First-principles data

Compound	System	Theory	Remark	Lattice relaxation energy in charge state +1, starting from the relaxed structure of charge state 0 [eV]	S (q = +1, from the q = 0 geometry)	Effective phonon energy ħΩ in charge state +1, along the +1/0 configuration coordinate [meV]	Effective phonon energy ħΩ in charge state 0, along the +1/0 configuration coordinate [meV]
bixbyite indium oxide	palladium-for-indium substitution (Pd_In), In site, CN = 6 (O), d_avg = 2.18 Å, M = 0 μB (q = +1), 1 μB (q = 0)	DFT (r2SCAN)	one charge would lose its carrier to a band; such values missed their lab check	1.03	21	45	37